Computed values

BaCuPO4F (P212121) by DFT (r2SCAN) => P rms displacement from equilibrium along a, ⟨u_a²⟩^(1/2), at 298 K 0.080 angstrom, root mean square displacement (RMSD) of P along the crystallographic b axis at 298 K 0.072 angstrom, rms displacement of P along c at 298 K 0.069 angstrom, O rms displacement from equilibrium along a, ⟨u_a²⟩^(1/2), at 298 K 0.109 angstrom, root mean square displacement (RMSD) of O along the crystallographic b axis at 298 K 0.102 angstrom, rms displacement of O along c at 298 K 0.093 angstrom
ordered AlSb0.75As0.25 (P-43m), electrons by r2SCAN + spin-orbit coupling => thermopower at 300 K for a doping level of 1e+18 cm⁻³ -286 uV/K, thermopower at 300 K for a doping level of 1e+19 cm⁻³ -121 uV/K, thermopower at 300 K for a doping level of 1e+20 cm⁻³ -70 uV/K
NbRbB2O6 (Pmn21) by DFT (r2SCAN) => Fröhlich coupling constant α for electrons 3.87, electron-polaron binding energy Eb 265 meV, electron polaron effective mass 3.1 m₀, mean longitudinal optical phonon energy 64 meV
TiMgCu2Se4 (I-42m) by r2SCAN + spin-orbit coupling (remark: The undoped crystal's own electrons and holes change the coefficient by 10 μV/K or more up to 10¹⁸ per cm³ at 600 K and up to 10¹⁹ at 900 K, and the second set's often at heavier doping and lower temperature too. Those values hang on the gap, and on giving electrons and holes the same relaxation time. r2SCAN usually makes a gap too narrow. HSE06 gives these bands a gap of 1.71 eV) => electrical conductivity per relaxation time σ/τ of the undoped material at 600 K 0.0021 ×10¹⁸ per Ω m s, electrical conductivity per relaxation time σ/τ of the undoped material at 900 K 0.064 ×10¹⁸ per Ω m s
CdZnSe2 (P3m1) by r2SCAN+rVV10 => volume 25 Å³ per atom
Ba4Bi2O (P21/m) by HSE06 + spin-orbit coupling => carrier concentration n = p in the undoped material at 300 K 2.6e+13 cm^-3, carrier concentration n = p in the undoped material at 600 K 4.2e+16 cm^-3, carrier concentration n = p in the undoped material at 900 K 8.4e+17 cm^-3
In2CdSiAs4 (I-42m) by r2SCAN + spin-orbit coupling (remark: The undoped crystal's own electrons and holes change the coefficient by 10 μV/K or more up to 10¹⁹ per cm³ at 900 K, and the second set's often at heavier doping and lower temperature too. Those values hang on the gap, and on giving electrons and holes the same relaxation time. r2SCAN usually makes a gap too narrow. HSE06 gives these bands a gap of 0.94 eV) => intrinsic thermopower at 600 K with a scattering rate proportional to the density of states -472 uV/K, intrinsic thermopower at 900 K with a scattering rate proportional to the density of states -295 uV/K
CuNi3O4 (Cmmm), at 300 K by r2SCAN+U => frequency at which the normalised accumulated lattice thermal conductivity for 100 nm crystallites reaches 50% 132 cm^-1, frequency at which the normalised accumulated lattice thermal conductivity for 100 nm crystallites reaches 90% 272 cm^-1